First-principles data

When InAu$_5$Pd$_6$ [Immm] is calculated with DFT-r2SCAN, the Pd–In nearest-neighbor distance is 2.76 angstrom and the Pd–Au nearest-neighbor distance is 2.78 angstrom.

When In$_3$Ir$_2$RhMg$_3$ [P-62m] is calculated with DFT-r2SCAN, the Rh–In nearest-neighbor distance is 2.71 angstrom, the Ir–In nearest-neighbor distance is 2.74 angstrom and the Mg–Ir nearest-neighbor distance is 2.85 angstrom.

When Zn$_3$Pd$_2$Mg$_2$ [C2/m] is calculated with DFT-r2SCAN, the Pd–Zn nearest-neighbor distance is 2.55 angstrom and the Mg–Pd nearest-neighbor distance is 2.68 angstrom.

When AuPbTl$_2$Br$_6$ [P-1] is calculated with r2SCAN+rVV10, the Au–Br nearest-neighbor distance is 2.52 angstrom, the Pb–Br nearest-neighbor distance is 2.94 angstrom and the Tl–Br nearest-neighbor distance is 3.20 angstrom.

When Mn4GeS8 [R-3m] is calculated with DFT-r2SCAN, the Mn–S nearest-neighbor distance is 2.38 angstrom and the Ge–S nearest-neighbor distance is 2.53 angstrom.

When IrTaSi [F-43m] is calculated with DFT-r2SCAN, the Ir–Si nearest-neighbor distance is 2.56 angstrom and the Ta–Ir nearest-neighbor distance is 2.56 angstrom.

We ran r2SCAN+rVV10 on CaSrSb$_4$ [Pm] and found that its Sb–Sb nearest-neighbor distance is 2.91 angstrom, its Ca–Sb nearest-neighbor distance is 3.27 angstrom and its Sr–Sb nearest-neighbor distance is 3.36 angstrom.

When Cu2Zn7Ga2 [C2/m] is calculated with DFT-r2SCAN, the Zn–Zn nearest-neighbor distance is 2.43 angstrom, the Cu–Zn nearest-neighbor distance is 2.50 angstrom and the Cu–Ga nearest-neighbor distance is 2.62 angstrom.

We ran r2SCAN+rVV10 on LaAtBr2 [P21/m] and found that its La–Br nearest-neighbor distance is 3.09 angstrom and its La–At nearest-neighbor distance is 3.41 angstrom.

We ran DFT-r2SCAN on Rh$_2$Sc$_7$S$_2$ [Imm2] and found that its Sc–Rh nearest-neighbor distance is 2.58 angstrom and its Sc–S nearest-neighbor distance is 2.67 angstrom.

We ran DFT-r2SCAN on SrAlF5 [I4/m] and found that its Al–F nearest-neighbor distance is 1.77 angstrom and its Sr–F nearest-neighbor distance is 2.39 angstrom.

When HfCrSe$_4$ [P2/m] is calculated with r2SCAN+rVV10, the Cr–Se nearest-neighbor distance is 2.53 angstrom and the Hf–Se nearest-neighbor distance is 2.63 angstrom.

We ran r2SCAN+rVV10 on AgAc$_2$TlS$_4$ [Cmcm] and found that its Ag–S nearest-neighbor distance is 2.56 angstrom, its Ac–S nearest-neighbor distance is 2.95 angstrom and its Tl–S nearest-neighbor distance is 3.23 angstrom.

We ran DFT-r2SCAN on AlCuCoV [F-43m] and found that its Co–Al nearest-neighbor distance is 2.51 angstrom, its V–Co nearest-neighbor distance is 2.51 angstrom and its V–Cu nearest-neighbor distance is 2.51 angstrom.

We ran DFT-r2SCAN on Cu3AuGe [Cmcm] and found that its Cu–Ge nearest-neighbor distance is 2.39 angstrom and its Cu–Au nearest-neighbor distance is 2.56 angstrom.

We ran r2SCAN+rVV10 on CaKCsI$_4$ [I4mm] and found that its Ca–I nearest-neighbor distance is 3.02 angstrom, its K–I nearest-neighbor distance is 3.53 angstrom and its Cs–I nearest-neighbor distance is 3.64 angstrom.